Compound  Symmetry  Theory  Remark  Transverse elastic wave velocity in the polycrystal [km s⁻¹]  Elastic Debye temperature θ$_{D}$ [K]
Ba$_{3}$SrHf$_{2}$Se$_{4}$S$_{4}$  P1  PBEsol  -  1.548  164.9
CaLaAgS$_{3}$  P2$_{1}$/m  PBEsol  -  2.646  309.8
ordered SrSe$_{0.8}$Te$_{0.2}$  Immm  PBEsol  -  2.407  252.9
NbW  Cmmm  PBEsol  -  2.526  332.3
Ti4CuAgAl6  C2/m  SevenNet-l3i5 (machine-learned potential)  -  3.024  401.5
ZnCd$_{3}$Sb$_{4}$P$_{4}$  P1  MACE-MPA-0 (machine-learned potential)  -  1.514  169.0
TiTaMo$_{2}$  Pmmm  HSE06  -  2.307  306.7
Cs$_{2}$RbGaF$_{6}$  C2/m  r2SCAN  -  1.917  238.4
CdHg2ZnTe2S2  Amm2  Stillinger-Weber (force field)  -  1.813  200.3
Ba$_{4}$Si$_{2}$SeS$_{7}$  P1  PBEsol  -  2.069  230.3
Ba$_{4}$Sr$_{2}$Te$_{3}$S$_{3}$  Cm  PET-OMat-S (machine-learned potential)  -  2.108  209.3
Al$_{3}$PAs$_{2}$  I-4m2  PBEsol  -  3.561  420.9
TiSnSe4  P2221  PBEsol  -  1.332  145.0
Cs2Au2TiS4  C222  PBEsol  -  1.798  200.5
CoPdNi$_{2}$N  P4/mmm  PBEsol  -  3.106  473.4
Sr$_{2}$Sb$_{2}$O$_{5}$  C2/m  LDA  doubtful: it relaxed to a cell whose proportions differ from the given one's by over 8%  2.003  263.9
ordered Hf$_{0.75}$Zr$_{1.25}$S  Cm  PET-OMat-S (machine-learned potential)  -  2.791  341.8
Sc$_{2}$TlO$_{4}$F  C2/m  PBEsol  -  2.564  382.9
CuPbGeAs$_{3}$  P1  MACE-MPA-0 (machine-learned potential)  -  1.524  174.3
Cu$_{2}$Ga$_{4}$As$_{2}$Se$_{3}$S  C2  PET-MAD-S 1.6 (machine-learned potential)  -  2.514  299.1
Rb$_{2}$Cu$_{2}$TeSe  Amm2  PBEsol  -  1.275  130.5
Ag$_{2}$ZnSiS$_{2}$Se$_{2}$  C2  PBEsol  -  1.986  238.7
Y2IrSi  Amm2  PBEsol  -  2.069  250.0
Ga$_{2}$TaAsO$_{8}$  Cmmm  PBEsol  -  3.889  593.8